DFT results

sX-LDA run on Mg2Pd4Pt2B [I4/mmm, #139] finished: calculated band gap = 0.0 eV
HSE run on NaCdPS4 [I-4, #82] finished: calculated band gap = 4.1 eV
HSE12 run on InGa2Al2N5 [I4mm, #107], (110)-oriented surface, 4.3 Å thin film finished: calculated band gap = 2.0 eV
HSE run on Sr2MgZnBi4 [I-4m2, #119], (100)-oriented surface, 6.8 Å thin film finished: calculated band gap = 0.0 eV